Computed values

DFT (r2SCAN) predicts that TiTaAl [P63/mmc] has an electronic DOS in a window of about ±0.2 eV centered on the Fermi energy of 0.344 states/eV per atom, a G_VRH of 93.88 GPa, a polycrystalline Young's modulus (Hill) of 234.6 GPa, a c11 of 294.9 GPa, a c12 of 101.2 GPa and a c13 of 71.12 GPa.
DFT (r2SCAN) predicts that W6NiGa [Pm-3] (+2.4% biaxial strain in the (110) plane) has an average volume per atom of 15 Å³ per atom.
hybrid DFT (HSE06) gives CsScS2 [P6_3/mmc] a CBM effective mass of 0.52 m_0.
AM05 predicts that AuSb3O6 [P2/m] (at 15 GPa) has a calculated minimum direct band gap of 0.808 eV.
rSCAN predicts that HfTiTa2Si8 [P2] has an electronic DOS in a window of about ±0.4 eV centered on the Fermi energy of 0.257 states/eV per atom.
DFT (r2SCAN) predicts that LiAg2NbSe4 [P-42m] (remark: without LO-TO splitting) has an ω_max(Γ) of 398 cm^-1.
HSEsol gives CaIrPb2 [Cmcm] (+1% biaxial strain in the (001) plane) a calculated band gap of 0.0 eV.
hybrid DFT (HSE06) predicts that TaNb2Ni2Al7 [Cm] (at 4 GPa) has an electronic DOS in a window of about ±0.4 eV centered on the Fermi energy of 0.367 states/eV per atom.
DFT-PBEsol predicts that Ni2AgPb [P4/mmm] has an average volume per atom of 15 Å³ per atom.
vdW-DF-C09 gives Ba6MgHg [I4/mmm] an average volume per atom of 41 Å³ per atom.
DFT (LDA) gives CuAuInSn2 [P3m1] a calculated band gap of 0.0 eV.
DFT-PBEsol gives ordered Hf0.5Zr0.5Fe2 [F-43m] a total magnetic moment per atom of 1.0 μ_B/atom.
optB86b-vdW predicts that CrPt2Sn [Fm-3m] (remark: not the ground state; doubtful: it includes the strain energy of another functional's geometry) has a formation energy per atom of -0.2 eV atom⁻¹.
DFT (r2SCAN) gives CoNi4Al5 [P3m1] (at 2 GPa) a lattice parameter a of 2.694 Å, a unit cell dimension c of 19.70 Å, a crystallographic density Dx of 5.749 g/cm^3 and an average nearest-neighbor distance of 2.420 Å.
HSE06+D3 predicts that PdS2Br6 [P-1] (remark: doubtful: it relaxed to a cell whose proportions differ from the given one's by over 8%) has a calculated band gap of 2.5 eV.
hybrid DFT (HSE06) predicts that Nb8Ni3Pd [C2/m] has a calculated band gap of 0.0 eV.
DFT-PBEsol predicts that Sc3Te2S2 [C2/m] has an average distance from the Sc site to its first coordination shell of 2.533 Å.
rev-vdW-DF2 gives AgSnGaF6 [P3] (+1.5% biaxial strain in the (0001) plane) a total energy per atom referenced to zero strain of 1.342 meV atom⁻¹ and a mean in-plane stress σ∥ (positive = tensile) of 1.360 GPa.
DFT (r2SCAN) predicts that Ti2N2O [P-3m1] has a direction-averaged hole mass mh (harmonic mean) of 0.292 m_0.
DFT-PBEsol gives Ti3SiC [Cmcm] an incompressibility of 176 GPa.
DFT-PBEsol predicts that BaBiSe2F [P4/nmm] (+1% uniaxial strain along [110]) has an average volume per atom of 27 Å³ per atom.
vdW-DF-cx predicts that Zn6CAs2 [P-31m] (at 10 GPa) has an electronic DOS in a window of about ±0.2 eV centered on the Fermi energy of 0.172 states/eV per atom.
MACE-MPA-0 (machine-learned potential) gives KTiF2Cl2 [P4/mmm] a lowest ω_opt(Γ) (< 0 if imaginary) of 57.14 cm^-1.
evGW@r2SCAN predicts that Hf2Ni2AlAs [I-42d] (+2% uniaxial strain along [001]) has a calculated minimum direct band gap of 1.140 eV.
HSE03 predicts that CrRu8 [I4/mmm] has an average volume per atom of 13 Å³ per atom.
DD-r2SCANH gives dimorphite (As4S3) [Pnma] (+1% biaxial strain in the (001) plane, other dimensions held) a calculated band gap of 3.6 eV.
DFT-PBEsol predicts that a two-dimensional crystal of UNI has a mean 2D Young's modulus of 136.9 N/m.
MACE-MPA-0 (machine-learned potential) gives FeRhAu [P4/nmm] a G_VRH of 50.41 GPa, a polycrystalline Young's modulus (Hill) of 136.7 GPa, a c11 of 237.7 GPa, a c12 of 88.58 GPa, a c13 of 141.7 GPa and a c33 of 207.7 GPa.
r2SCAN+rVV10 predicts that Sn2Re2Se5Te3 [P3m1] (at 2 GPa) has a lattice parameter a of 3.600 Å, a unit cell dimension c of 25.70 Å, a crystallographic density Dx of 7.987 g/cm^3, an average nearest-neighbor distance of 2.694 Å, a shortest Se–neighbor distance in the first coordination shell of 2.548 Å and a longest center-to-vertex distance in the Se coordination polyhedron of 2.722 Å.
DFT-PBEsol gives PtSn4 [Ccce] (+1% uniaxial strain along [100], other dimensions held) an electronic DOS in a window of about ±0.2 eV centered on the Fermi energy of 0.314 states/eV per atom, a total energy per atom referenced to zero strain of 1.020 meV atom⁻¹ and a uniaxial stress (tension positive) of 1.367 GPa.
MACE-MPA-0 (machine-learned potential) gives AuAlSnSe4 [I-4] a lowest ω_opt(Γ) (< 0 if imaginary) of 15.09 cm^-1.
BLYP+D3 predicts that SeO2 [P42/mbc] (+2.25% shear strain between [110] and [001]) has a calculated minimum direct band gap of 3.709 eV.